Calculated properties

- HfSnSe3 (Pnma), 119Sn Mössbauer spectrum: r²SCAN+rVV10 tin isomer shift referenced to SnO2 or CaSnO3 3.37 mm/s, Sn quadrupole splitting 0.93 mm/s, electric field gradient Vzz at Sn -10.7 ×10²¹ V/m², EFG asymmetry parameter η at the Sn site 0.53
- zirconium nickel ruthenium boride (ZrNiRu2B) (No. 123): DFT-r2SCAN CIELAB lightness 78, redness (a*) -2, b* 1, chroma (C*ab) 2